Crystal; Theory; Calculated minimum direct energy gap [eV]; Mass density [g/cc]; Decomposition energy (negative if stable) [meV/atom]; measured
1:2 ordered perovskite Ba3ZnTa2O9; HSEsol; 5.16; 8.15; -48; density = 7.944 g/cm³ (hexagonal perovskite, ceramic, X-ray density)